Computed values

Within DFT-PBEsol, a (001)-oriented surface of rock salt ZrN (Fm-3m) (11.4 Å film) is found to have a surface energy per unit area of 1.59 J m⁻².
In substituting for Al (next to 1 Ag and 4 Al) in Al6AgAuLa2 (Cmm2) (1 in 18) was studied in RPBE, where its density of states N(E) averaged over approximately E_F ± 0.4 eV equals 0.286 states/eV per atom.
A sheet of CuSnO2 (P4mm) (2 layers) was studied in DFT-r2SCAN (remark: doubtful), where its work function φ equals 5.08 eV.
Within PBEsol+D3(BJ), a freestanding sheet of Bi3SbTe6 (Cm) (1 layer) is found to have an electron affinity (EA) of 4.14 eV.
Heusler SnNi2V was studied in SCAN, where its theoretical VBM–CBM gap equals 0.00 eV.
Within DFT-PBEsol, a (100)-oriented surface of stishovite (SiO2) (P4_2/mnm) (4.2 Å film) is found to have a valence band maximum below the vacuum level of 8.89 eV. When SiO2 (amorphous) is measured, the ionisation energy is 9.4 eV.
Within r2SCAN+rVV10, CdI2-type FeI2 (remark: not the ground state) is found to have a density of states N(E) averaged over approximately E_F ± 0.2 eV of 0.886 states/eV per atom, a Fermi-surface average of v_F of 1.407 10⁵ m/s, a spin polarization P close to the Fermi level of -100 % and a maximum spin magnetic moment on a single atom of 3.505 Bohr magnetons. In experiments on FeI2 (P-3m1), the ordered moment is 3.7 μB (CdI2 type, for Fe).
A (10-10)-oriented surface of wurtzite ZnSe (P6_3mc) (10.5 Å film) was studied in DFT (LDA) (remark: doubtful: it includes the strain energy of another functional's geometry), where its surface energy per unit area equals 0.46 J m⁻². When ZnSe (F-43m) is measured, the surface energy is 0.6 J/m² ((110) face, fracture energy, fracture experiments).
Within RPBE, a neutral Si vacancy (next to 1 Nb and 3 Te) in ScSi2NbTe8 (Cm) (36-atom cell) (remark: doubtful) is found to have a net spin magnetisation per cell of 0.126 Bohr magnetons and a maximum spin magnetic moment on a single atom of 0.090 Bohr magnetons.
InGaAlN3 (P3m1) was studied in DFT-PBE, where its Debye characteristic temperature from elastic data equals 545.6 K.
Within DFT-PBE, the neutral O self-interstitial in ZnMgO2 (P3m1) (36-atom cell, from the pure elements) (remark: doubtful: it includes the strain energy of another functional's geometry) is found to have a formation enthalpy of 2.03 eV.
Within PBE0@PBE, a freestanding sheet of Sn3TeSSe4 (remark: doubtful) is found to have an electron affinity (EA) of 4.68 eV.